With HSE06, we obtain for the Ga vacancy next to the As vacancy in zinc-blende GaAs (space group F-43m) (charge -1, spin 1/2, about Cs symmetry, nucleus: As with 4 Ga at 2.45 to 2.46 Å, 6.22 Å from the atom with the most spin) (remark: this charge is never the stable one; the isotropic part lacks core polarization; in a test radical the isotropic part was over 25% off the all-electron value) a ⁷⁵As isotropic hfcc of 36.6 MHz and an axial component T of the As-75 hyperfine tensor (A∥ = a_iso + 2T) of 4.97 MHz.